Relaxed structures from a DFT study of Cu on Ga's site at the Ga core of the perfect 60° dislocation in GaAs (F-43m)

They can include metastable forms and reference structures, such as a clean host or a free molecule. Learned potentials proposed many of the starting structures, and made any amorphous part.

The defect in the dipole's cell (As288CuGa287), relaxed in r2SCAN:
576
Lattice="18.9511 -19.7375 -0.8986 22.6495 19.7375 0.508 0 0 16.0337" pbc="T T T"
As 24.82 -0.439 -0.232
As 23.009 -3.722 -0.002
Ga 18.337 -2.885 -0.016
Ga 25.313 -2.881 0.005
As 20.867 -7.015 0.131
Ga 23.17 -6.194 0.115
As 16.097 -3.754 0.083
As 20.646 -16.855 0.216
Ga 23.029 -16.028 0.214
As 23.198 -13.57 0.246
As 25.602 -10.281 0.214
Ga 20.953 -9.49 0.17
As 27.949 -6.928 0.194
Ga 16.274 -6.198 0.217
As 30.331 -3.44 0.185
Ga 16.125 -16.028 0.274
As 16.28 -13.577 0.334
Ga 25.556 -12.768 0.253
Ga 18.588 -12.731 0.266
As 18.624 -10.279 0.265
Ga 27.945 -9.448 0.262
Ga 30.29 -5.999 0.266
Ga 14.065 -9.479 0.4
As 14.013 -7.056 0.396
Ga 11.646 -3.016 0.415
As 11.138 -0.642 0.384
As 11.78 -10.288 0.523
Ga 32.871 -2.741 0.495
Ga 9.478 -6.368 0.625
As 7.163 -7.048 0.73
As 9.471 -3.986 0.749
As 40.426 -0.432 0.669
As 33.5 -0.319 0.742
Ga 35.912 0.448 0.699
As 36.462 2.869 0.844
Ga 5.171 -2.852 0.879
Ga 32.139 3.97 1.013
Ga 34.447 7.044 0.969
As 5.708 -0.437 1.076
Ga 8.135 0.334 1.069
Ga 1.197 0.45 1.052
As 8.824 2.744 1.138
As 29.902 3.11 1.15
As 32.132 6.358 1.067
As 11.317 6.001 1.246
Ga 27.562 7.076 1.245
Ga 29.816 10.282 1.169
Ga 11.358 3.452 1.263
Ga 13.651 6.923 1.323
As 13.657 9.444 1.27
As 27.523 9.497 1.262
Ga 16 10.271 1.346
Ga 25.331 13.593 1.343
Ga 25.445 3.741 1.415
As 18.406 6.151 1.405
As 25.314 6.187 1.355
Ga 20.711 6.982 1.403
As 20.67 9.444 1.376
Ga 22.973 10.283 1.353
As 23.028 12.741 1.383
As 16.062 12.76 1.353
Ga 18.422 13.559 1.398
As 25.504 16.045 1.424
As 14.444 -0.543 1.542
As 16.252 2.834 1.458
As 23.21 2.857 1.504
Ga 18.554 3.684 1.489
As 18.62 16.023 1.462
Ga 20.994 16.869 1.47
As 21.362 -0.447 1.744
Ga 16.674 0.385 1.662
Ga 23.618 0.415 1.729
As 28.273 -0.36 1.771
As 19.517 -3.727 2.01
Ga 21.794 -2.892 1.973
As 24.384 -6.986 2.144
Ga 19.708 -6.187 2.131
As 26.6 -3.663 2.055
Ga 14.932 -2.928 2.068
Ga 28.943 -2.777 2.117
Ga 30.267 0.901 2.07
Ga 19.54 -16.015 2.228
Ga 22.048 -12.735 2.244
As 22.091 -10.273 2.219
Ga 24.422 -9.466 2.208
As 17.424 -7.017 2.226
Ga 26.708 -6.147 2.175
As 17.201 -16.879 2.266
As 19.713 -13.56 2.269
As 29.12 -10.321 2.285
Ga 17.494 -9.466 2.277
As 31.473 -6.889 2.302
Ga 15.187 -12.727 2.352
As 15.203 -10.293 2.385
Ga 12.875 -6.263 2.415
As 12.747 -3.85 2.401
Ga 10.64 -9.52 2.55
Ga 33.85 -6.123 2.452
As 34.012 -3.638 2.506
As 10.615 -7.121 2.604
Ga 36.449 -2.86 2.572
As 36.969 -0.43 2.692
Ga 39.352 0.427 2.683
Ga 6.075 -6.205 2.757
Ga 8.462 -3.092 2.794
Ga 32.57 0.73 2.79
As 6.159 -3.774 2.86
Ga 35.464 3.791 2.868
As 33.172 3.086 2.986
As 35.543 6.213 2.952
As 9.047 -0.726 3.096
As 2.269 -0.411 3.051
Ga 4.65 0.436 3.081
As 5.208 2.859 3.114
Ga 7.656 3.619 3.139
Ga 30.998 7.116 3.095
Ga 28.762 3.904 3.171
As 7.765 6.109 3.161
As 28.718 6.312 3.232
Ga 10.142 6.888 3.231
As 30.964 9.518 3.153
As 12.669 2.705 3.305
Ga 12.486 10.317 3.253
Ga 26.394 10.308 3.282
As 26.426 12.745 3.332
Ga 13.146 0.236 3.425
As 26.598 2.913 3.425
Ga 14.988 3.637 3.419
As 14.88 6.123 3.35
As 21.883 6.159 3.412
Ga 17.206 6.966 3.395
Ga 24.161 7.007 3.363
As 17.181 9.444 3.359
As 24.113 9.458 3.35
Ga 19.508 10.265 3.38
As 19.571 12.731 3.4
Ga 21.899 13.568 3.397
Ga 24.432 16.895 3.444
As 19.765 2.855 3.518
Ga 22.039 3.702 3.492
As 22.097 16.026 3.465
As 17.897 -0.449 3.711
Ga 20.158 0.406 3.707
Ga 27.042 0.494 3.723
As 24.822 -0.437 3.776
As 23.013 -3.715 4.01
Ga 18.339 -2.886 3.993
Ga 25.318 -2.877 4.015
Ga 23.183 -6.184 4.137
As 16.099 -3.756 4.09
As 20.646 -16.855 4.226
Ga 23.029 -16.024 4.219
As 25.61 -10.278 4.226
Ga 20.939 -9.46 4.226
As 20.874 -6.997 4.158
As 27.956 -6.924 4.206
Ga 16.277 -6.198 4.231
As 30.335 -3.438 4.194
Ga 16.126 -16.029 4.283
As 16.282 -13.577 4.345
As 23.193 -13.56 4.25
Ga 25.558 -12.768 4.257
Ga 18.59 -12.737 4.284
As 18.63 -10.283 4.286
Ga 27.954 -9.445 4.27
Ga 30.296 -5.996 4.275
Ga 14.08 -9.48 4.406
As 14.016 -7.058 4.402
Ga 11.644 -3.014 4.424
As 11.137 -0.64 4.393
As 11.792 -10.287 4.529
Ga 32.873 -2.74 4.503
Ga 9.477 -6.367 4.633
As 7.163 -7.047 4.739
As 40.426 -0.432 4.678
Ga 35.913 0.448 4.707
As 9.47 -3.985 4.758
As 33.502 -0.318 4.75
Ga 5.17 -2.854 4.89
As 36.463 2.87 4.853
Ga 32.14 3.971 5.022
Ga 34.45 7.045 4.978
As 5.709 -0.44 5.088
Ga 8.136 0.332 5.079
Ga 1.198 0.449 5.062
As 8.825 2.741 5.148
As 32.135 6.36 5.075
As 29.904 3.112 5.158
Ga 29.816 10.283 5.179
Ga 11.359 3.451 5.272
As 11.319 6 5.255
Ga 13.653 6.923 5.331
Ga 27.564 7.077 5.253
As 13.661 9.444 5.277
As 27.523 9.497 5.271
Ga 25.446 3.742 5.423
As 18.406 6.152 5.414
As 25.315 6.188 5.364
Ga 20.711 6.982 5.411
As 20.669 9.445 5.385
Ga 16.003 10.271 5.354
Ga 22.973 10.283 5.361
As 23.027 12.741 5.392
As 16.063 12.76 5.361
Ga 18.422 13.559 5.406
Ga 25.33 13.593 5.353
As 25.502 16.045 5.435
As 14.445 -0.543 5.549
As 16.252 2.836 5.465
As 23.211 2.859 5.512
Ga 18.554 3.685 5.496
As 18.621 16.023 5.47
Ga 20.995 16.869 5.479
Ga 16.674 0.387 5.667
Ga 23.619 0.417 5.737
As 21.362 -0.443 5.751
As 28.275 -0.359 5.779
As 19.517 -3.72 6.021
Ga 21.795 -2.888 5.986
As 26.602 -3.661 6.065
Ga 14.933 -2.928 6.075
Ga 28.946 -2.775 6.126
Ga 30.269 0.903 6.076
Ga 19.541 -16.011 6.239
As 22.099 -10.265 6.238
Ga 24.429 -9.462 6.223
As 17.427 -7.015 6.239
As 24.388 -6.982 6.161
Ga 19.711 -6.178 6.164
Ga 26.713 -6.144 6.187
As 17.203 -16.877 6.276
As 19.716 -13.555 6.286
Ga 22.052 -12.729 6.258
As 29.128 -10.32 6.291
Ga 17.507 -9.462 6.31
As 31.476 -6.888 6.312
Ga 15.192 -12.726 6.367
As 15.213 -10.292 6.396
Ga 12.877 -6.263 6.422
As 12.748 -3.851 6.408
Ga 33.851 -6.122 6.461
As 34.014 -3.636 6.515
Ga 10.648 -9.519 6.555
As 10.617 -7.121 6.612
Ga 36.45 -2.859 6.581
As 36.97 -0.429 6.701
Ga 39.353 0.429 6.692
Ga 6.074 -6.206 6.766
Ga 8.461 -3.092 6.803
Ga 32.571 0.731 6.798
As 6.159 -3.775 6.87
Ga 35.467 3.792 6.877
As 33.175 3.087 6.994
As 35.547 6.214 6.96
As 9.047 -0.727 7.106
As 2.268 -0.408 7.063
Ga 4.648 0.44 7.089
As 5.206 2.866 7.123
Ga 7.656 3.621 7.145
Ga 31.001 7.117 7.102
Ga 28.763 3.905 7.18
As 7.765 6.109 7.167
As 28.72 6.313 7.24
Ga 10.143 6.889 7.237
As 30.97 9.519 7.161
As 12.669 2.705 7.314
Ga 12.492 10.318 7.259
Ga 26.393 10.308 7.29
As 26.425 12.744 7.341
Ga 13.148 0.236 7.433
As 26.599 2.914 7.433
Ga 14.988 3.637 7.427
As 14.88 6.123 7.36
As 21.883 6.16 7.421
Ga 17.206 6.966 7.404
Ga 24.161 7.007 7.371
As 17.18 9.444 7.369
As 24.112 9.457 7.359
Ga 19.507 10.265 7.389
As 19.57 12.731 7.409
Ga 21.898 13.568 7.406
As 19.766 2.858 7.526
Ga 22.04 3.702 7.5
As 22.096 16.027 7.474
Ga 24.431 16.896 7.454
As 17.894 -0.439 7.717
Ga 20.158 0.409 7.715
Ga 27.043 0.495 7.731
As 24.823 -0.435 7.783
As 23.013 -3.713 8.019
Ga 18.335 -2.872 8
Ga 25.317 -2.876 8.024
As 16.099 -3.753 8.096
As 20.646 -16.847 8.24
Ga 23.027 -16.014 8.23
As 25.628 -10.277 8.229
As 20.871 -6.997 8.18
As 27.958 -6.923 8.216
Ga 16.279 -6.195 8.245
Ga 23.178 -6.184 8.154
As 30.335 -3.437 8.203
Ga 16.129 -16.025 8.295
As 23.194 -13.549 8.267
Ga 25.558 -12.764 8.262
Ga 18.598 -12.724 8.306
As 18.65 -10.271 8.314
Ga 20.981 -9.467 8.284
Ga 27.962 -9.444 8.274
Ga 30.296 -5.996 8.284
As 16.289 -13.573 8.357
Ga 14.087 -9.478 8.416
As 14.017 -7.057 8.411
Ga 11.646 -3.016 8.432
As 11.139 -0.641 8.401
As 11.796 -10.287 8.539
Ga 32.873 -2.739 8.512
Ga 9.477 -6.367 8.642
As 7.163 -7.048 8.747
As 40.426 -0.429 8.688
Ga 35.914 0.45 8.716
As 9.471 -3.986 8.766
As 33.502 -0.318 8.759
Ga 5.17 -2.852 8.898
As 36.466 2.872 8.862
Ga 32.143 3.971 9.03
Ga 34.453 7.045 8.986
As 5.709 -0.437 9.095
Ga 8.136 0.334 9.087
Ga 1.197 0.455 9.072
As 32.136 6.36 9.084
As 8.824 2.745 9.156
As 29.905 3.111 9.167
Ga 29.816 10.282 9.185
Ga 11.358 3.452 9.28
As 11.317 6.002 9.264
Ga 13.651 6.923 9.339
Ga 27.564 7.076 9.261
As 13.658 9.445 9.288
As 27.523 9.497 9.279
Ga 25.448 3.74 9.432
As 18.405 6.152 9.422
As 25.314 6.187 9.372
Ga 20.71 6.982 9.42
As 20.669 9.444 9.394
Ga 16.001 10.271 9.364
Ga 22.972 10.283 9.37
As 23.026 12.74 9.401
As 16.062 12.76 9.371
Ga 18.421 13.559 9.415
Ga 25.33 13.592 9.361
As 25.503 16.045 9.443
As 16.251 2.836 9.475
As 23.211 2.859 9.52
Ga 18.554 3.685 9.505
As 18.62 16.024 9.479
Ga 20.994 16.87 9.488
As 14.444 -0.542 9.559
Ga 16.674 0.388 9.678
Ga 23.62 0.417 9.745
As 21.362 -0.44 9.759
As 28.274 -0.359 9.788
As 19.51 -3.699 10.021
Ga 21.794 -2.886 9.994
As 26.6 -3.663 10.072
Ga 14.936 -2.928 10.084
Ga 28.945 -2.777 10.135
Ga 30.269 0.902 10.088
Ga 24.403 -9.486 10.206
As 17.433 -7.011 10.245
As 24.384 -6.993 10.169
Ga 19.721 -6.154 10.193
Ga 26.703 -6.149 10.194
As 17.208 -16.871 10.287
Ga 19.543 -15.989 10.253
As 19.729 -13.531 10.307
Ga 22.059 -12.664 10.268
As 29.119 -10.319 10.305
As 22.086 -10.212 10.328
As 31.474 -6.889 10.321
Ga 15.195 -12.721 10.378
As 15.22 -10.287 10.407
Ga 17.53 -9.463 10.352
Ga 12.877 -6.264 10.432
As 12.75 -3.851 10.416
Ga 33.849 -6.123 10.47
As 34.013 -3.637 10.523
Ga 10.643 -9.52 10.561
As 10.616 -7.122 10.619
Ga 36.449 -2.859 10.589
As 36.971 -0.428 10.709
Ga 39.353 0.433 10.701
Ga 6.074 -6.205 10.774
Ga 8.461 -3.092 10.811
Ga 32.572 0.731 10.807
As 6.159 -3.774 10.877
Ga 35.469 3.793 10.886
As 33.175 3.087 11.002
As 35.549 6.215 10.969
As 9.048 -0.726 11.113
As 2.27 -0.408 11.069
Ga 4.649 0.444 11.097
As 5.206 2.87 11.13
Ga 30.999 7.115 11.11
Ga 7.654 3.627 11.154
Ga 28.763 3.901 11.188
As 7.761 6.114 11.177
As 28.718 6.31 11.249
Ga 10.137 6.89 11.246
As 30.965 9.517 11.168
As 12.668 2.706 11.323
Ga 12.484 10.316 11.271
Ga 26.393 10.307 11.298
As 26.425 12.744 11.349
Ga 13.147 0.237 11.442
As 26.597 2.909 11.443
Ga 14.987 3.637 11.436
As 14.878 6.123 11.368
As 21.882 6.158 11.429
Ga 17.205 6.966 11.413
Ga 24.161 7.006 11.38
As 17.179 9.444 11.377
As 24.112 9.457 11.367
Ga 19.507 10.264 11.398
As 19.571 12.731 11.417
Ga 21.898 13.568 11.414
As 19.764 2.856 11.535
Ga 22.039 3.7 11.509
As 22.097 16.027 11.482
Ga 24.431 16.897 11.461
As 17.894 -0.441 11.73
Ga 20.159 0.407 11.724
Ga 27.041 0.488 11.741
As 24.817 -0.441 11.792
As 23.004 -3.726 12.023
Ga 18.339 -2.877 12.013
Ga 25.313 -2.887 12.031
As 20.843 -7.077 12.15
Ga 23.127 -6.215 12.142
As 16.099 -3.753 12.106
As 20.648 -16.849 12.244
Ga 23.028 -16.006 12.235
As 25.598 -10.273 12.243
Cu 20.943 -9.443 12.245
As 27.951 -6.928 12.223
Ga 16.282 -6.198 12.249
As 30.332 -3.44 12.211
Ga 16.129 -16.02 12.302
As 23.188 -13.545 12.269
Ga 25.549 -12.759 12.275
Ga 18.595 -12.668 12.313
As 18.711 -10.226 12.338
Ga 27.939 -9.45 12.289
Ga 30.29 -5.999 12.293
As 16.293 -13.568 12.366
Ga 14.076 -9.481 12.418
As 14.017 -7.057 12.419
Ga 11.647 -3.016 12.44
As 11.139 -0.642 12.409
As 11.786 -10.287 12.543
Ga 32.871 -2.74 12.52
Ga 9.477 -6.368 12.65
As 40.426 -0.43 12.695
Ga 35.913 0.449 12.725
As 7.162 -7.048 12.754
As 9.472 -3.986 12.774
As 33.501 -0.319 12.767
Ga 5.17 -2.852 12.905
As 36.466 2.871 12.87
Ga 32.141 3.969 13.037
Ga 34.449 7.044 12.993
As 5.709 -0.437 13.102
Ga 8.136 0.335 13.095
Ga 1.197 0.454 13.078
As 32.133 6.358 13.092
As 8.823 2.745 13.164
As 29.903 3.109 13.176
Ga 29.815 10.281 13.194
Ga 11.357 3.453 13.288
As 11.315 6.003 13.272
Ga 13.649 6.923 13.349
Ga 27.562 7.074 13.27
As 13.657 9.444 13.297
As 27.522 9.496 13.286
Ga 25.445 3.738 13.441
As 18.405 6.151 13.431
As 25.313 6.186 13.38
Ga 20.71 6.981 13.429
As 20.669 9.444 13.402
Ga 16 10.271 13.372
Ga 22.972 10.282 13.378
As 23.027 12.74 13.409
As 16.062 12.76 13.379
Ga 18.421 13.559 13.424
Ga 25.33 13.593 13.369
As 16.25 2.836 13.484
As 23.209 2.855 13.529
Ga 18.553 3.684 13.514
As 18.62 16.024 13.487
As 25.503 16.045 13.45
Ga 20.994 16.87 13.495
As 14.444 -0.542 13.568
Ga 16.674 0.388 13.689
As 21.36 -0.447 13.769
As 28.271 -0.363 13.797
Ga 23.618 0.412 13.755
As 19.512 -3.722 14.036
Ga 21.791 -2.896 13.996
Ga 19.716 -6.196 14.124
As 26.594 -3.67 14.08
Ga 14.934 -2.928 14.092
Ga 28.94 -2.781 14.142
Ga 30.267 0.898 14.093
As 22.041 -10.27 14.17
Ga 24.366 -9.495 14.233
As 24.367 -7.004 14.161
Ga 26.691 -6.157 14.197
As 17.203 -16.878 14.292
Ga 19.539 -16.005 14.254
As 19.722 -13.553 14.294
Ga 22.057 -12.703 14.289
As 29.116 -10.321 14.312
Ga 17.477 -9.479 14.279
As 17.424 -7.019 14.256
As 31.472 -6.89 14.328
Ga 15.184 -12.724 14.376
As 15.184 -10.292 14.419
Ga 12.876 -6.265 14.439
As 12.749 -3.852 14.425
Ga 33.849 -6.123 14.478
As 34.012 -3.638 14.532
Ga 10.642 -9.52 14.571
As 10.616 -7.122 14.627
Ga 36.448 -2.86 14.598
As 36.969 -0.429 14.717
Ga 39.351 0.429 14.708
Ga 6.074 -6.205 14.782
Ga 8.462 -3.092 14.819
Ga 32.569 0.729 14.815
As 6.159 -3.774 14.885
Ga 35.464 3.79 14.893
As 33.171 3.085 15.011
As 35.54 6.211 14.977
As 9.048 -0.726 15.121
As 2.27 -0.408 15.076
Ga 4.649 0.443 15.103
As 5.205 2.868 15.134
Ga 30.998 7.116 15.119
Ga 7.654 3.625 15.163
Ga 28.762 3.903 15.197
As 7.76 6.113 15.184
As 30.965 9.518 15.176
As 12.667 2.706 15.331
As 28.718 6.312 15.257
Ga 10.136 6.889 15.256
Ga 12.483 10.316 15.279
Ga 26.393 10.307 15.307
Ga 14.987 3.637 15.446
As 14.879 6.123 15.376
As 21.882 6.158 15.437
Ga 17.205 6.966 15.421
Ga 24.16 7.006 15.388
As 17.18 9.444 15.385
As 24.113 9.457 15.375
Ga 19.507 10.265 15.406
As 19.571 12.731 15.425
As 26.426 12.744 15.357
Ga 21.899 13.568 15.422
Ga 13.146 0.237 15.45
As 19.764 2.854 15.543
As 26.598 2.911 15.451
Ga 22.038 3.699 15.518
As 22.097 16.027 15.49
Ga 24.432 16.897 15.468
As 17.895 -0.447 15.738
Ga 20.157 0.404 15.733
Ga 27.041 0.492 15.749
